Calculated properties

HgCd<sub>4</sub>S<sub>3</sub>Se<sub>2</sub> [R3m]; Stillinger-Weber (force field); elastic constant C44: 30.66 GPa; Poisson's ratio (Hill average): 0.258; longitudinal speed of sound in a polycrystal: 4.221 km/s; transverse speed of sound in a polycrystal: 2.412 km/s; elastic Debye temperature: 269.3 K
RhAgCu [P3m1]; PET-OMat-S (machine-learned potential); elastic constant C44: 40.93 GPa; Poisson's ratio (Hill average): 0.337; longitudinal speed of sound in a polycrystal: 4.585 km/s; transverse speed of sound in a polycrystal: 2.276 km/s; elastic Debye temperature: 311.3 K
Ba<sub>2</sub>TiRuO<sub>6</sub> [P4/mmm]; MACE-MPA-0 (machine-learned potential); elastic constant C44: 87.96 GPa; Poisson's ratio (Hill average): 0.295; longitudinal speed of sound in a polycrystal: 6.387 km/s; transverse speed of sound in a polycrystal: 3.443 km/s; elastic Debye temperature: 482.7 K
Na6S5O [P3]; MACE-MPA-0 (machine-learned potential); elastic constant C44: 9.32 GPa
NbTa2C2Si [P-3m1]; MACE-MPA-0 (machine-learned potential); elastic constant C44: 51.83 GPa; Poisson's ratio (Hill average): 0.341; longitudinal speed of sound in a polycrystal: 5.002 km/s; transverse speed of sound in a polycrystal: 2.455 km/s; elastic Debye temperature: 346.7 K
L21 Ni<sub>2</sub>ZnGe; DFT (PBEsol); elastic constant C44: 83.63 GPa; Poisson's ratio (Hill average): 0.393
MnFeC2O6 [R-3]; PET-OMat-S (machine-learned potential); elastic constant C44: 37.95 GPa; Poisson's ratio (Hill average): 0.296; longitudinal speed of sound in a polycrystal: 6.697 km/s; transverse speed of sound in a polycrystal: 3.604 km/s; elastic Debye temperature: 547.4 K
PdCoNi<sub>6</sub> [P4/mmm]; MACE-MPA-0 (machine-learned potential); elastic constant C44: 127.1 GPa; Poisson's ratio (Hill average): 0.301; longitudinal speed of sound in a polycrystal: 5.995 km/s; transverse speed of sound in a polycrystal: 3.200 km/s; elastic Debye temperature: 470.6 K
InGa<sub>2</sub>AsSb<sub>2</sub> [I-4m2]; PET-MAD-S 1.6 (machine-learned potential); elastic constant C44: 35.53 GPa; Poisson's ratio (Hill average): 0.266; Vickers hardness (empirical estimate): 4.184 GPa; longitudinal speed of sound in a polycrystal: 3.966 km/s; transverse speed of sound in a polycrystal: 2.240 km/s; elastic Debye temperature: 242.3 K
Hg<sub>3</sub>S<sub>2</sub>Te [I-4m2]; DFT (PBE); elastic constant C44: 15.55 GPa; Poisson's ratio (Hill average): 0.367; longitudinal speed of sound in a polycrystal: 2.875 km/s; transverse speed of sound in a polycrystal: 1.318 km/s; elastic Debye temperature: 142.3 K
TiNbCu<sub>3</sub> [I4mm]; PET-OMat-S (machine-learned potential); elastic constant C44: 74.05 GPa; Poisson's ratio (Hill average): 0.379
GaIn<sub>3</sub>P<sub>2</sub>Sb<sub>2</sub> [R3m]; SevenNet-l3i5 (machine-learned potential); elastic constant C44: 17.05 GPa; Poisson's ratio (Hill average): 0.307; Vickers hardness (empirical estimate): 2.786 GPa; longitudinal speed of sound in a polycrystal: 3.634 km/s; transverse speed of sound in a polycrystal: 1.919 km/s; elastic Debye temperature: 206.0 K
MgZn4S5 [R3m]; PET-OMAD-S (machine-learned potential); elastic constant C44: 22.52 GPa; Poisson's ratio (Hill average): 0.322; longitudinal speed of sound in a polycrystal: 5.393 km/s; transverse speed of sound in a polycrystal: 2.762 km/s; elastic Debye temperature: 340.1 K
CoNi2Cu [P3m1]; EAM (force field); elastic constant C44: 52.48 GPa; Poisson's ratio (Hill average): 0.302; longitudinal speed of sound in a polycrystal: 5.211 km/s; transverse speed of sound in a polycrystal: 2.775 km/s; elastic Debye temperature: 411.9 K
LiMgAgSn [F-43m]; DFT (PBEsol); elastic constant C44: 46.94 GPa; Poisson's ratio (Hill average): 0.351
PdPtSbAs [P3m1]; PET-OMAD-S (machine-learned potential); elastic constant C44: 11.21 GPa; Poisson's ratio (Hill average): 0.433; longitudinal speed of sound in a polycrystal: 3.721 km/s; transverse speed of sound in a polycrystal: 1.278 km/s; elastic Debye temperature: 162.2 K